First-principles data

DFT-HSE06 predicts that Ta2Ru4CoNi (space group P4/mmm, #123) has a calculated E_gap of 0.00 eV.
SCAN predicts that GaBSb2 (space group R3m, #160) (at the lattice parameters of InBSb2) has a calculated E_gap of 0.00 eV.